Computed values

compound & system & method & remark & lg(k/s⁻¹) at 100 °C, total for one-step unimolecular decomposition & lg(k/s⁻¹) at 200 °C, total for one-step unimolecular decomposition & lg(k/s⁻¹) at 300 °C, total for one-step unimolecular decomposition & lg(k/s⁻¹) at 400 °C, total for one-step unimolecular decomposition & temperature at which the overall one-step unimolecular dissociation rate reaches 0.01 s⁻¹ [°C] \\
\hline
gaseous CH3CH2OH & 10 Pa in 100 Pa of N2 & unimolecular rate theory on ωB97M-V//PBE0-D3(BJ) & this method missed its lab check on main-group rates & -24.5 & -16.4 & -11.2 & -7.5 & 630 \\
gaseous Al(CH3CH(CH2)CH3)2(N(CH3)2) & 10 Pa in 100 Pa of N2 & unimolecular rate theory on PBE0-D3(BJ) & the same calculation in ωB97M-V missed its lab check on main-group rates & -5.0 & -1.1 & 1.4 & 3.2 & 175 \\